Computed values

1. Cu$_{10}$Hg$_{3}$Zn$_{2}$Sn$_{5}$S$_{20}$ in C2, (20-1) surface, terminated by CuS (out of CuS$_{2}$) over Sn, CuS$_{2}$ and Hg, from the bulk band edges: HSE06 valence band maximum below the vacuum level 5.73 eV
2. M'-YTaO4 in P2/c, Zr on Y's site, in the growth that favours it most: r²SCAN with HSE06 band edges formation energy in the +1 charge state with the Fermi level at the valence band maximum -3.93 eV, formation energy in the 0 charge state with the Fermi level at the valence band maximum 0.84 eV, formation energy in the -1 charge state with the Fermi level at the valence band maximum 6.41 eV
3. Sm$_{3}$Tl$_{5}$ in Cmcm, (110) surface, terminated by Tl over Sm: r2SCAN electron work function 3.80 eV
4. Ti$_{6}$Sn$_{2}$N in P-3m1, (0001) surface, terminated by Ti$_{3}$Sn over N: r2SCAN electron work function 4.00 eV